First-principles data

AlAu (P-6m2), 1/1 superlattice | HSE06 | theoretical VBM–CBM gap 0.00 eV [experimental value: AlAu (monoclinic B31, P21/m): band gap = 0 eV (metallic, no gap)]
Pb3MgSe4 (R-3m) | optB88-vdW | theoretical VBM–CBM gap 0.33 eV